Simulation summary

optB88-vdW//rev-vdW-DF2 gives the reaction Ir(MeCp)(cod)* + O* → Ir(cyclo[CCH2CH2CHCHCH2CH2CH])(MeCp)* + OH* on Ir(211) (cod: 1,5-cyclooctadiene) (remark: the same calculation in rev-vdW-DF2 missed its lab check) an activation barrier from reactants adsorbed at infinite separation of 1.76 eV.

rev-vdW-DF2 gives the conversion of adsorbed CHCCH and adsorbed oxygen into adsorbed CHCC and adsorbed OH on Mo(321) (remark: this method missed its lab check) an activation barrier from reactants adsorbed at infinite separation of 1.38 eV.

rev-vdW-DF2 predicts that the reaction Ru(CH2CHCHCH2)(PhEt)* + O* → Ru(CH2CHCHCH)(PhEt)* + OH* on Ru(0001) (PhEt: ethylbenzene) (remark: this method missed its lab check) has an activation barrier from reactants adsorbed at infinite separation of 1.56 eV.

optB88-vdW//rev-vdW-DF2 gives the surface reaction Al(CH₃)₂(ads) + RhCl₃(ads) → Al(CH₃)₂Cl(ads) + RhCl₂(ads) on Rh(111) (remark: the same calculation in rev-vdW-DF2 missed its lab check; close to its periodic image, so may depend on the cell's size; only an estimate, as no saddle converged) an activation barrier from reactants adsorbed at infinite separation of 0.02 eV.